Calculated properties

- SiO2(101) in the α-cristobalite phase functionalized with Si-H groups at 4.9 nm⁻², reaction Ru(PhEt)(Et-chd) → RuC16H22(H)* (in which its Ru-C bond parts, with what it took from the surface in brackets; Ru(PhEt)(Et-chd) = (1-ethyl-1,4-cyclohexadiene)(ethylbenzene)ruthenium), supercell area of 1.63 nm²: r²SCAN+rVV10 (remark: not checked against measurements) reaction energy (from the separated reactants to the adsorbed products) -0.50 eV
- amorphous HfO2 surface bearing 6.7 OH groups per nm², reaction O-H* + MoCp2H2 → O-MoH(C5H5)2* + H2 (MoCp2H2 = bis(cyclopentadienyl)dihydridomolybdenum), supercell area of 1.19 nm²: optB88-vdW//r²SCAN+rVV10 (remark: not checked against measurements; one patch of a glass that a learned potential made) reaction energy (from the separated reactants to the adsorbed products) -0.38 eV, reaction energy (from the separated reactants to the separated products) -0.31 eV, reaction energy (from the separated reactants to the separated products, with the surface annealed) -0.49 eV, desorption energy of the gaseous product 0.07 eV
- clean (100)-oriented TiN surface, reaction MoCl5 → MoCl5* (between the inhibitors) at a full inhibitor layer of benzenethiol (bound by PhSH → C6H5S* + ½ H2; 2.8 per nm²), supercell area of 1.78 nm²: rev-vdW-DF2//r²SCAN+rVV10 (remark: not checked against measurements; the inhibitors move aside, over an unknown barrier) reaction energy (from the separated reactants to the adsorbed products) -2.31 eV